Simulation summary

[r2SCAN with semicore states] amorphous Ga-Zn oxide (Ga:Zn = 5:1), Ga atom (bonded to 4 O at 1.82 to 1.88 Å), defect-free, quenched sample 4 (remark: such values missed their lab check; a learned potential made the glass): C_Q(⁷¹Ga) = 14.9 MHz
[HSE06 on r2SCAN geometries] amorphous InGaZnO_x (In/Ga/Zn molar ratio 3/2/1), Ga atom (bonded to 5 O; 3.71 Å from the defect) at interstitial H (charge -1; as H on metal; nearest metals In at 1.8 Å, Ga at 1.9 Å, Ga at 2.3 Å, In at 2.6 Å and Ga at 3.7 Å) (remark: such values missed their lab check; a learned potential made the glass; usually not the lowest form at this charge; includes a lasting rearrangement of the glass): C_Q(⁷¹Ga) = 19.6 MHz
[r2SCAN] amorphous Ga-Zn oxide (Ga:Zn = 2:1), Ga atom (bonded to 4 O; 3.97 Å from the defect) at an O vacancy (charge 0; the missing O was bonded to 2 Ga and 1 Zn; nearest metals Ga at 1.2 Å, Ga at 1.5 Å, Zn at 2.7 Å, Ga at 3.5 Å and Zn at 3.6 Å) (remark: such values missed their lab check; a learned potential made the glass; includes a lasting rearrangement of the glass): C_Q(⁷¹Ga) = -17.8 MHz, EFG asymmetry parameter η = 0.49
[r2SCAN] amorphous InGaZnO_x (In/Ga/Zn molar ratio 2/3/1), Ga atom (with a share of the trapped electrons; neighbours O at 1.93, 1.95 and 1.99 Å; nearest metal Zn at 2.51 Å; 1.77 Å from the defect) at an O vacancy with one H 3.9 Å away (charge -1; as H on metal; the missing O was bonded to 1 In, 2 Ga and 1 Zn; the metals nearest to the vacant site are Zn at 1.5 Å, Ga at 1.8 Å, Ga at 2.1 Å, Zn at 2.6 Å and In at 3.6 Å) (remark: such values missed their lab check; a learned potential made the glass; metals trap two of the electrons, and in HSE06 such forms are almost never as stable as charge +1): C_Q(⁷¹Ga) = -26.6 MHz, EFG asymmetry parameter η = 0.11
[r2SCAN] amorphous InGaZnO_x (In/Ga/Zn molar ratio 1/4/1), Ga atom (neighbours O at 1.81, 1.84, 1.88 and 1.98 Å; nearest metal Zn at 2.82 Å; 2.61 Å from the defect) at interstitial H (charge +1; as a hydroxyl; nearest metals Ga at 2.5 Å, Ga at 2.6 Å, Ga at 2.6 Å, Ga at 3.1 Å and Ga at 3.2 Å) (remark: such values missed their lab check; a learned potential made the glass; the sign means little, as η is near 1): C_Q(⁷¹Ga) = -25.4 MHz, EFG asymmetry parameter η = 0.94
[LAK on r2SCAN geometries] amorphous InGaZnO_x (In/Ga/Zn molar ratio 1/3/2), Ga atom (bonded to 4 O; 3.00 Å from the defect) at interstitial H (charge -1; as a hydroxyl; nearest metals Ga at 2.4 Å, Zn at 2.4 Å, In at 2.7 Å, Ga at 3.0 Å and Ga at 3.0 Å) (remark: such values missed their lab check; a learned potential made the glass; metals trap two of the electrons, and in HSE06 such forms are almost never as stable as charge +1): C_Q(⁷¹Ga) = -17.1 MHz
[r2SCAN] amorphous Ga-Zn oxide (Ga:Zn = 1:1), Ga atom (bonded to 4 O; 3.54 Å from the defect) at an O vacancy holding one H (charge -1; as H on metal; the missing O was bonded to 2 Ga and 1 Zn; nearest metals Zn at 1.7 Å, Ga at 1.7 Å, Ga at 2.1 Å, Zn at 3.4 Å and Ga at 3.5 Å) (remark: such values missed their lab check; a learned potential made the glass; metals trap two of the electrons): C_Q(⁷¹Ga) = -21.8 MHz, EFG asymmetry parameter η = 0.68
[HSE06 on r2SCAN geometries] amorphous oxide of In and Ga in the atomic ratio 2:1, Ga atom (bonded to 5 O; 2.57 Å from the defect) at an O vacancy (charge +2; the missing O was bonded to 1 In and 2 Ga; nearest metals Ga at 2.1 Å, In at 2.2 Å, Ga at 2.6 Å, Ga at 2.8 Å and In at 3.6 Å) (remark: such values missed their lab check; a learned potential made the glass; includes a lasting rearrangement of the glass): C_Q(⁷¹Ga) = 27.5 MHz